First-principles data

With r2SCAN, we obtain for orthorhombic Cu2 Ga1 Y6 (Immm, orthorhombic) a nearest neighbours (Cu–Cu) of 2.38 Å, a nearest neighbours (Y–Cu) of 2.77 Å and a nearest neighbours (Y–Ga) of 3.04 Å. With r2SCAN, we obtain for rhombohedral N1 S1 Sc2 (R-3m, rhombohedral) a bulk modulus of 147 GPa. Calculations on cubic Au1 Ni1 V6 (Pm-3, cubic) with r2SCAN yield a states at Fermi level with spin-orbit coupling of 0.99 per eV per atom. Calculations on triclinic lithium nickel borate (LiNiBO3) (P-1, triclinic) with r2SCAN+U yield an energy above hull of 54 meV/atom and a density of 3.70 g/cm³. Calculations on Cu2HgSnTe2S2 (Fmm2) with r2SCAN+rVV10 yield a states at the Fermi level per eV per atom of its element (S 3p) of 0.021. With HSE06, we obtain for orthorhombic Cs1 F6 Mo1 Sn1 (Imma, orthorhombic) a sizes of the largest moments within atomic spheres (Mo) of 1.72 μB. Calculations on Y2SiBr2 (R-3m) with r2SCAN+rVV10 shifted to the HSE06 gap yield a refractive index at 589 nm (across c) of 1.69 and a refractive index at 589 nm (along c) of 3.16. With r2SCAN+rVV10 shifted to the HSE06 gap, we obtain for monoclinic C3H10I3NO3Pb (C2, monoclinic) a refractive index at 589 nm (at 16° from a) of 2.07, a refractive index at 589 nm (at 13° from c) of 2.12 and a refractive index at 589 nm (along b) of 2.37. Calculations on orthorhombic Cr3 Cu2 S8 Ta1 (Pmna, orthorhombic) with r2SCAN yield an electrons per atom (filled shells, Cu 3d) of 9.7, a band centre from the valence band top (filled shells, Cu 3d) of -2.17 eV, an electrons per atom (filled shells, Cr 3d) of 4.7, a band centre from the valence band top (filled shells, Cr 3d) of -2.63 eV, an electrons per atom (filled shells, Ta 5d) of 3.5 and an electrons per atom (filled shells, S 3p) of 4.7. With r2SCAN, we obtain for triclinic Nb2 Ta1 Ti4 (P-1, triclinic) a resistivity times mean free path along worst axis of 11.1 ×10⁻¹⁶ Ω m². Calculations on rhombohedral Ag1 S2 Sc1 (R-3m, rhombohedral) with r2SCAN yield a field gradient Vzz (S) of 5.41 ×10²¹ V/m², a field gradient's asymmetry (S) of 0.00, a quadrupole coupling size (S) of 9.08 MHz and a highest NQR line (S) of 4.54 MHz. Calculations on rhombohedral As1 La1 Se1 Sr1 (R3m, rhombohedral) with r2SCAN+rVV10 yield a gap slope with pressure of -42.9 meV/GPa, a calculated gap slope with log volume of 2.38 eV, a calculated least direct gap slope with log volume of 2.39 eV and a hydrostatic bulk modulus of 55.5 GPa. Calculations on monoclinic Cs1 S8 Sc5 (C2/m, monoclinic) with r2SCAN yield an electrons per atom (filled shells, Cs 5p) of 6.0, a band centre from the valence band top (filled shells, Cs 5p) of -7.71 eV, an electrons per atom (filled shells, Sc 3d) of 1.6, an electrons per atom (filled shells, S 3p) of 4.8 and a band centre from the valence band top (filled shells, S 3p) of -2.00 eV. Calculations on monoclinic Ac1 Li3 S6 Y2 (C2/m, monoclinic) with r2SCAN yield a formation energy of -2.08 eV per atom. Calculations on tetragonal Cl3 Fr2 K5 O2 (I4/mmm, tetragonal) with r2SCAN + spin-orbit coupling yield a valence spin splitting of 0.00 meV, a valence spin splitting coefficient α of 0.00 eV Å, a conduction spin splitting of 0.00 meV and a conduction spin splitting coefficient α of 0.00 eV Å. Calculations on trigonal Cd1 H9 K3 Mg2 (P-3m1, trigonal) with HSE06 yield a calculated least direct gap of 2.91 eV and a calculated band gap with spin-orbit coupling of 2.08 eV. Calculations on monoclinic C11H10N2O2 (P21, monoclinic) with r2SCAN+rVV10 yield an electron density of states mass of 8.0 m_e, an effective density of conduction states at 300 K of 5.6e+20 per cm³, a distance to the next conduction band of 0.21 eV, a hole mass of 7.7 m_e, a hole density of states mass of 9.1 m_e and an effective density of valence states at 300 K of 6.9e+20 per cm³. Calculations on Zr3Fe4Ge2Si2 (Immm) with r2SCAN yield a largest spin moment within a sphere of 2.28 μB and a best other order less best altermagnet of -143 meV per magnetic atom. Calculations on Cr2Se2ICl (Pmm2) with r2SCAN+rVV10 yield a hole mass (along a) of 0.26 m_e, a hole mass (along b) of 0.41 m_e and a hole mass (along c) of 5.6 m_e. With r2SCAN, we obtain for orthorhombic Ir1 Mg2 Zn1 (Cmcm, orthorhombic) a bulk modulus of 94 GPa. Calculations on orthorhombic Dy1 Ni4 Si1 (Cmmm, orthorhombic) with r2SCAN (remark: metallic, and in good metals electrons carry most of the heat) yield a bulk over shear modulus of 2.17, a longitudinal sound speed of 5.58 km/s, a transverse sound speed of 2.98 km/s, a mean sound speed of 3.33 km/s, a Debye temperature of 419 K and a minimum lattice thermal conductivity of 1.1 W/(m K). With r2SCAN, we obtain for hexagonal Ca2 Ir3 Zr1 (P63/mmc, hexagonal) a nearest neighbours (Ir–Ir) of 2.68 Å, a nearest neighbours (Zr–Ir) of 2.70 Å and a nearest neighbours (Ca–Ca) of 2.95 Å. With r2SCAN, we obtain for rhombohedral O10 Pa4 V1 (R-3m, rhombohedral) an electrons per atom (filled shells, O 2p) of 4.6 and a band centre from the Fermi level (filled shells, O 2p) of -6.03 eV. With r2SCAN+rVV10, we obtain for monoclinic Ag1 Se5 (Cc, monoclinic) a states at the Fermi level per eV per atom of its element (Ag 4d) of 0.20 and a states at the Fermi level per eV per atom of its element (Se 4p) of 0.39.